DFT results

At the HSE03 level, HfZrNbTe6 (P3m1) (+1.6% biaxial strain in the (0001) plane, other dimensions held) shows a density of states within about 0.2 eV of the Fermi level of 0.376 states/eV per atom. According to LDA, HfNbV2C4 (Pmm2) has a density of states within about 0.2 eV of the Fermi level of 0.440 states/eV per atom. According to optB86b-vdW, InAl2AsBi2 (P3m1) has a density of states within about 0.2 eV of the Fermi level of 0.105 states/eV per atom. At the HSE06 level, Sc4Te3 (R-3m) shows a density of states within about 0.2 eV of the Fermi level of 0.497 states/eV per atom. At the r²SCAN level, Rb2PdF5 (P4/mmm) (at 7.5 GPa) shows a density of states within about 0.2 eV of the Fermi level of 0.063 states/eV per atom. At the LDA level, Zr3Ti3Ge2As (P-62m) (+1% biaxial strain in the (0001) plane) shows a density of states within about 0.2 eV of the Fermi level of 0.391 states/eV per atom. At the HISS+SOC level, Hf2Sn (Cmmm) shows a density of states within about 0.2 eV of the Fermi level of 0.509 states/eV per atom. According to PBEsol, TaRu2Cu (Fm-3m) has a density of states within about 0.2 eV of the Fermi level of 1.253 states/eV per atom, a mean Fermi velocity of 3.034 10⁵ m/s, a shear modulus (Hill average) of 80.27 GPa, a Young's modulus (Hill average) of 218.1 GPa, an elastic constant C11 of 306.9 GPa and an elastic constant C12 of 232.9 GPa. At the PBEsol+SOC level, TaV4CN4 (P3m1) shows a density of states within about 0.2 eV of the Fermi level of 0.440 states/eV per atom. At the r2SCAN+D3(BJ) level, 1T-TiSe2 (P-3m1) (-2.4% uniaxial strain along [1-100]) shows a density of states within about 0.2 eV of the Fermi level of 0.239 states/eV per atom, a mean Fermi velocity of 3.654 10⁵ m/s, an energy relative to the unstrained cell of 4.738 meV/atom and a uniaxial stress, positive in tension of -2.842 GPa. At the vdW-DF-cx level, TiMoCu6 (P4/mmm) shows a density of states within about 0.2 eV of the Fermi level of 0.554 states/eV per atom. According to LDA, Ta4Nb3 (P6/mmm) (-3.6% biaxial strain in the (0001) plane) has a density of states within about 0.2 eV of the Fermi level of 0.831 states/eV per atom.